AuNiO2 [R-3m, No. 166] | r²SCAN | volumetric mass density 10.47 g/cm³ | average nearest-neighbor distance 1.985 Å | cell length a 2.955 Å | unit-cell parameter c 18.09 Å | average distance between Ni and its 6 nearest neighbours 1.969 Å
BaSr3In4As2P2 [Cm, No. 8], 2/2 superlattice | HSE | calculated E_g 0.00 eV
Sc4CuAuZnAl [R-3m], 2 + 2 superlattice | HSE | density of states within about 0.4 eV of the Fermi energy 0.512 states/eV per atom
Pd2NiPtSi2 [P-4m2], 1 + 1 superlattice | GGA-PBEsol | density of states within about 0.4 eV of the Fermi energy 0.208 states/eV per atom
Ge4SeSTe2 [Pm, No. 6], 2/2 superlattice | r²SCAN+rVV10 | mean atomic volume 26.3 Å3/atom
LaScPd2InGa [P2/m, No. 10], 1/1 superlattice | r²SCAN | heat of formation -0.85 eV atom⁻¹
CuIrAl4 [Pmmn, No. 59], 2/2 superlattice | LDA | heat of formation -0.42 eV atom⁻¹
Ti2MgZnGa2 [P-3m1, No. 164], 2/2 superlattice | PET-MAD-S 1.6 (machine-learned potential) | bulk modulus K 93 GPa
Zr3CuAuIn [Pmma], 2 + 2 superlattice | r²SCAN | volumetric mass density 9.183 g/cm³ | average nearest-neighbor distance 2.901 Å | cell length a 4.388 Å | b 12.15 Å | unit-cell parameter c 8.802 Å | average distance between Au and its 12 nearest neighbours 3.004 Å
CoSeS [Pmn2_1, No. 31] | GGA-PBEsol | heat of formation -0.43 eV atom⁻¹
Y5B [R-3m, No. 166] | MACE-MPA-0 (machine-learned potential) | bulk modulus K 40 GPa
B19 TiAu | HSEsol | magnetic moment per atom 0.64 μB per atom
Ti2Ta2NbWCo2 [P-4m2], 1 + 1 superlattice | r²SCAN+rVV10 | heat of formation -0.05 eV atom⁻¹
Ti4Mn3Rh [P4/mmm, No. 123] | r²SCAN | cell length a 2.987 Å | unit-cell parameter c 12.04 Å | volumetric mass density 7.103 g/cm³ | average nearest-neighbor distance 2.565 Å | average distance between Ti and its 14 nearest neighbours 2.765 Å
HfTiBr6 [P-31m, No. 162] | r²SCAN+D3(BJ) (remark: doubtful: the k-mesh, or the interpolation on it, may be too coarse) | electron spin polarization in an energy window around E_F 68.09 % | largest single-site spin moment (m_max) 0.619 μ_B
BiSeI (bismuth selenoiodide) [P6_3mc, No. 186] | PET-OMat-S+D3(BJ) (machine-learned potential) | Hill shear modulus 12.17 GPa | Young's modulus (Voigt–Reuss–Hill average) 30.80 GPa | elastic tensor component C11 49.95 GPa | elastic tensor component C12 19.85 GPa | elastic tensor component C13 10.45 GPa | elastic tensor component C33 27.42 GPa